| Formula | Symmetry | Theory | Remark | Volume [Å³ per atom] |
|---|---|---|---|---|
| Mn4As3 | C2/m | DFT-PBEsol | not the ground state | 13.7 |